First-principles data

We ran r²SCAN on a neutral He interstitial in D019 titanium trialuminide (48-atom supercell, Al-rich conditions) and found that its defect formation enthalpy ΔHf is 3.44 eV.
When a neutral Li interstitial in GaB₄P₅ (space group R3m, no. 160) (pure-element reservoirs, 30-atom supercell) is calculated with r²SCAN, the defect formation enthalpy ΔHf is 1.21 eV.
When a neutral Ni vacancy in ZrNi4Ga (space group F-43m) (24-atom cell, from the pure elements) is calculated with r²SCAN-L, the defect formation enthalpy ΔHf is 1.24 eV.
We ran GGA-PBEsol on a neutral Pt-on-Ti antisite (13-fold site) in Ti3Pt4Si4 (space group C2/m) (33-atom cell, from the pure elements) and found that its defect formation enthalpy ΔHf is 1.60 eV.
When the neutral Fe vacancy in LaFeCoB₂ (space group I4̄m2, no. 119) (pure-element reservoirs, 25-atom supercell) is calculated with r²SCAN, the defect formation enthalpy ΔHf is 2.55 eV.
When a neutral Ga antisite on the In site in In₂Ga₃N₅ (space group Imm2, no. 44) (pure-element reservoirs, 30-atom supercell) is calculated with r²SCAN, the defect formation enthalpy ΔHf is -1.03 eV.
We ran r²SCAN on a neutral Li interstitial in CuBi₃O₆ (space group P2/m, no. 10) (pure-element reservoirs, 40-atom supercell) and found that its defect formation enthalpy ΔHf is -1.67 eV.
When the neutral Pd vacancy (9-fold site) in SrPd₂Bi₂ (space group P1̄, no. 2) (pure-element reservoirs, 30-atom supercell) is calculated with HSE06 (remark: doubtful: it includes the strain energy of another functional's geometry), the defect formation enthalpy ΔHf is 1.26 eV.
When the neutral Al vacancy (next to 9 Al, 1 Ru and 2 Y) in YRuAl₁₁ (space group P1̄, no. 2) (pure-element reservoirs, 26-atom supercell) is calculated with HSE06 (remark: doubtful: it includes the strain energy of another functional's geometry), the defect formation enthalpy ΔHf is 0.47 eV.
When the neutral O vacancy in Mg₃Al₂Si₃O₁₂ (space group Ia3̄d, no. 230) (pure-element reservoirs, 80-atom supercell) is calculated with GGA-PBEsol, the defect formation enthalpy ΔHf is 5.91 eV.
We ran OFR2 on the neutral Ti vacancy (next to 3 C, 1 N and 2 O) in Ti₈C₄NO₃ (space group R3̄m, no. 166) (pure-element reservoirs, 32-atom supercell) (remark: doubtful: it includes the strain energy of another functional's geometry) and found that its defect formation enthalpy ΔHf is 4.02 eV.
We ran HSE06 on a neutral C vacancy (next to 3 Ta and 3 Ti) in Ta3WTi2C6 (space group P-1) (24-atom cell, from the pure elements) (remark: doubtful: it includes the strain energy of another functional's geometry) and found that its defect formation enthalpy ΔHf is 0.83 eV.
When the neutral S vacancy (site 2 of 3) in a sheet of FeNb₂S₆ (pure-element reservoirs, 27-atom supercell) is calculated with GGA-PBEsol, the defect formation enthalpy ΔHf is 1.99 eV.
When a neutral As antisite on the P site (site 1 of 2) in Al₄P₃As (space group Pmm2, no. 25) (pure-element reservoirs, 32-atom supercell) is calculated with rVV10 (remark: doubtful: it includes the strain energy of another functional's geometry), the defect formation enthalpy ΔHf is 0.47 eV.
When the neutral N vacancy in Ti₅Al₂CN₂ (space group R3̄m, no. 166) (pure-element reservoirs, 40-atom supercell) is calculated with PET-OMat-S (machine-learned potential), the defect formation enthalpy ΔHf is 3.57 eV.
We ran r²SCAN+rVV10+SOC on the neutral La vacancy (site 1 of 5) in La₁₄YAl (space group P4/mmm, no. 123) (pure-element reservoirs, 32-atom supercell) and found that its defect formation enthalpy ΔHf is 1.35 eV.